| formula | system | method | remark | energy of mixing from PbSe and PbS as such sheets [meV/atom] |
|---|---|---|---|---|
| Pb4Se3S | two-dimensional crystal | DFT-PBEsol | doubtful: the cell and its end members may not have kept one structure | 7.213 |